At the r2SCAN level, NaPSSe2 [Immm] shows a formation energy of -0.52 eV/atom. At the PBEsol level, Sc2GaN3 [P-3m1] shows a theoretical smallest direct gap of 1.930 eV.